Simulation summary

Crystal  Symmetry  Functional  Remark  Highest zone-center phonon [cm-1]
Sn3ZnO4  Amm2  MACE-MPA-0+D3(BJ) (machine-learned potential)  without LO-TO splitting  495
Ti3HfCN3  R3m  PET-OMat-S (machine-learned potential)  without LO-TO splitting  656
Pb6S5Se  P2/m  MACE-MPA-0 (machine-learned potential)  without LO-TO splitting  260
CdMnS2  Pmn21  SevenNet-l3i5 (machine-learned potential)  without LO-TO splitting  286
VSiC2  R3m  DFT (PBEsol)  without LO-TO splitting  770
Ni9Al2Ge  P-3m1  SevenNet-l3i5 (machine-learned potential)  without LO-TO splitting  312
Ga3SbS4  I4/mmm  SevenNet-0 (machine-learned potential)  without LO-TO splitting  160
ZrRuNiSi2  I-4m2  DFT (PBE)  without LO-TO splitting  508
Ge2CO2  I-4m2  MACE-MPA-0+D3(BJ) (machine-learned potential)  without LO-TO splitting  662
ordered Sc0.5In0.5N  R-3m  PET-MAD-S 1.6 (machine-learned potential)  without LO-TO splitting  607
CdMnTe2  P3m1  MACE-MPA-0 (machine-learned potential)  not the ground state; without LO-TO splitting  164
CeNi2SiGe  I4mm  PET-OMat-S (machine-learned potential)  without LO-TO splitting  339